Calculated properties

Q: What does DFT (PBEsol) give for ScSbO4 (No. 65) (uniaxial [010] strain of +0.8%) (remark: without LO-TO splitting)?
A: The highest zone-center phonon frequency is 752 cm-1.

Task: estimate the MACE-MPA-0 (machine-learned potential) result for Si5C (No. 156) (external pressure of 2 GPa) (remark: without LO-TO splitting).
Answer: highest zone-center phonon frequency 652 cm-1

Q: What does DFT (PBEsol) give for Hf3TiIn (No. 44) (remark: without LO-TO splitting)?
A: The highest zone-center phonon frequency is 211 cm-1.

Q: What does DFT (PBEsol) give for CaSiN2 (calcium silicon nitride) (No. 122) (remark: without LO-TO splitting)?
A: The highest zone-center phonon frequency is 899 cm-1.